Q: What does rVV10 give for Al2InGaTe2SeS (Cm)?
A: The formation energy is -0.52 eV/atom.

Q: What does PBEsol+D3(BJ) give for chalcopyrite AgAlSe2?
A: The formation energy is -0.49 eV/atom.